1. Sr₂CdAs₂ (Cmc2₁, #36): r2SCAN+rVV10 first-order pressure coefficient of the electronic gap 66.2 meV/GPa, theoretical slope of Eg versus the natural logarithm of volume -2.89 eV, theoretical V(∂Eg^dir/∂V) -2.89 eV, K 43.7 GPa